## gaseous Al(OAc)2, name: bis(acetato)aluminium
ωB97X-D3(BJ) results
shortest Al-O distance (center to ligand): 1.897 Å
longest Al-O distance (center to ligand): 1.988 Å
smallest O-Al-O angle: 68 degrees
largest O-Al-O angle: 152 degrees

## gaseous Al(OiPr)3⁺, doublet, cation of: triisopropoxoaluminium
ωB97X-D3(BJ) results
shortest Al-O distance (center to ligand): 1.640 Å
longest Al-O distance (center to ligand): 1.838 Å
smallest O-Al-O angle: 106 degrees
largest O-Al-O angle: 140 degrees

## gaseous Al(OH)2⁻, singlet, anion of: dihydroxoaluminium
ωB97X-D3(BJ) results
shortest Al-O distance (center to ligand): 1.784 Å
longest Al-O distance (center to ligand): 1.802 Å
O-Al-O angle: 99 degrees

## gaseous Al(O2CH)2⁻, singlet, rearranged, anion of: bis(formato)aluminium
ωB97X-D3(BJ) results
shortest Al-O distance: 1.843 Å

## Al$_2$O$_3$ (space group R$\bar{3}$c), corundum-type structure, in tension along [2-1-10], other stresses relaxed
r²SCAN results
remark: past the first instability in r2SCAN
shortest Al-O distance (among the unstrained crystal's neighbours, at the highest stress): 1.82 Å
longest Al-O distance (among the unstrained crystal's neighbours, at the highest stress): 2.26 Å